Calculated properties

* WNi$_{8}$Sb in R$\bar{3}$m, #166: r2SCAN G-modulus 81 GPa, Young's modulus E 215 GPa
* Sr$_{6}$Cu$_{7}$Mn$_{4}$O$_{10}$S$_{6}$ in Cmm2, #35: r2SCAN maximum local magnetic moment 3.05 Bohr magnetons, J$_{s}$ 0.00 T, magnitude of the spin polarisation P at the Fermi energy 0.00 %, ferromagnetic stabilization energy relative to the lowest competing magnetic order -15 meV per magnetic atom
* Rb3Ac2AuS4 in R-3m: r2SCAN V/N 34.3 Å3/atom
* Ag$_{11}$V$_{12}$IF$_{72}$ in P2/m, #10: r2SCAN formation energy per atom -2.53 eV/atom
* (0001) Rh$_{7}$Ga$_{2}$As$_{3}$ surface in R$\bar{3}$m, #166: r2SCAN (remark: on the second side of (0001), next to Rh) dissociative adsorption barrier of gas-phase CH$_{4}$ (r2SCAN) 0.66 eV, dissociation barrier of adsorbed CH$_{4}$ (r2SCAN) 0.82 eV, E$_{TS}$ for CH$_{4}$ dissociation in r2SCAN 0.66 eV, E$_{FS}$(CH$_{4}$ dissociation, adjacent fragments, r²SCAN) 0.42 eV
* Ir$_{7}$Al$_{6}$Si$_{8}$ in Im$\bar{3}$m, #229: r2SCAN V/N 14.9 Å3/atom
* Co$_{11}$Ga in P4/mmm, #123: r2SCAN density 8.97 g/cm³, energy relative to competing phases 20 meV per atom, E$_{coh}$ per atom 4.58 eV/atom, Fermi-level density of states 0.61 per eV per atom
* BaLuGaO$_{2}$Se$_{2}$ in Pnma, #62: r2SCAN+rVV10 computed min. direct gap 2.86 eV